First-principles data

Calculations on amorphous Ti80Si20 (a-Ti80Si20) (quenched from the liquid, stationary atoms) with PBEsol + Kubo-Greenwood (remark: the same calculation in r2SCAN missed its lab check on glasses; a learned potential made the glass) yield a ρ_res of 171 micro-ohm cm. Calculations on the H-transfer step from adsorbed HCN to the W(110) surface, HCN* → CN* + H* with r²SCAN+rVV10//rev-vdW-DF2 (remark: the same calculation in rev-vdW-DF2 missed its lab check) yield an activation barrier relative to the adsorbed reactant of 1.24 eV and a transition-state energy referenced to the vapor-phase reactant of -2.82 eV. With RPBE//r²SCAN+rVV10, we obtain for the reaction Zr(tfac)2* + Htfac(g) → Zr(tfac)3* + H* (on O) (tfac = trifluoroacetylacetonate) at a top Zr atom (originally bonded to 6 O) on clean (-111) facet of m-ZrO2 (simulation cell with a 1.33 nm² cross-section parallel to the surface) (remark: not checked against measurements; a state may be metastable; crowded by its periodic images; the last uptake includes an O atom's return to its site) a reaction energy of the ligand uptake step of 1.99 eV. Calculations on a Ga atom (bonded to 5 O; 3.76 Å from the defect) at an O vacancy holding two H (charge 0; as two H on metals; the missing O was bonded to 2 In and 1 Ga; nearest metals Ga at 1.9 Å, In at 2.0 Å, In at 2.5 Å, Zn at 3.1 Å and Ga at 3.4 Å) in a-InGaZnO4 cooled at a rate of 3 × 10¹² K/s with r2SCAN (remark: not checked against measurements; a learned potential made the glass; with the core hole its sign may differ) yield a Ga 1s XPS binding energy shift (initial-state approximation) referenced to the mean of all Ga sites in the defect-free film of 0.26 eV and a Ga 1s binding energy shift without final-state effects, relative to the same atom in the absence of the defect of -0.07 eV. With transition-state theory on RPBE//r²SCAN+rVV10, we obtain for the reaction O-Hf(OEt)3* → O-Hf(OH)(OEt)2* + CH2=CH2 (alkene elimination; following O-H* + Hf(OEt)4 → O-Hf(OEt)3* + EtOH; the grafted Hf is bonded to one O and one OH of the surface) on α-cristobalite SiO2(101) with 4.9 Q3 silanols (single Si-OH) per nm² (cell cross-section 1.63 nm² parallel to the surface) (remark: not checked against measurements) a log10(k/s⁻¹) from an intermediate at 100 °C of -12.2, a log10(k/s⁻¹) from an intermediate at 200 °C of -6.9, a log10(k/s⁻¹) from an intermediate at 300 °C of -3.4 and a log10(k/s⁻¹) from an intermediate at 400 °C of -0.9. Calculations on the gas-phase dissociative ionization e⁻ + allyl → CH2CHCH + H⁺ + 2 e⁻ (parent molecule: allyl radical) with ωB97M-V//ωB97X-D3(BJ) (remark: not checked against measurements) yield a thermodynamic threshold (T = 0 K) of 18.11 eV. Calculations on the ligand transfer F* + HCl → Cl* + HF, which hands Cl to a top Zn atom (originally bonded to 4 F and 1 O) on fluorinated wurtzite ZnO (10-10) surface with an F coverage of 11.9 nm⁻² (simulation cell with a 1.34 nm² cross-section parallel to the surface) with r²SCAN+rVV10 (remark: the surface is metastable, as it has a lower form) yield an interatomic Cl-Zn distance in the activated complex (bond made by the reaction) of 2.61 angstrom, an interatomic H-F distance in the activated complex (bond made by the reaction) of 1.32 angstrom, a r(H-Cl) at the TS, bond broken of 1.42 angstrom, a F-Zn distance at the transition state, a bond that the reaction breaks, shorter of two of 2.01 angstrom, a F-Zn interatomic distance at the saddle point, longer of two bonds the reaction breaks of 2.17 angstrom and a lower bound on the imaginary frequency of the transition state of 145 cm^-1. Calculations on an O atom (bonded to 3 In; 3.46 Å from the defect) at an O vacancy (charge +2; the missing O was bonded to 3 In; nearest metals In at 2.3 Å, In at 2.4 Å, In at 2.5 Å, In at 2.8 Å and Ga at 3.7 Å) in a-In-Ga-O (cation ratio In:Ga = 3:1) with r2SCAN (remark: not checked against measurements; a learned potential made the glass; without the cell's charged background, about 0.2 eV higher per unit of positive charge; with the core hole its sign may differ) yield an O 1s XPS binding energy shift (initial-state approximation) referenced to the mean of all O sites in the defect-free film of -0.23 eV and an O 1s binding energy shift without final-state effects, relative to the same atom in the absence of the defect of 0.19 eV.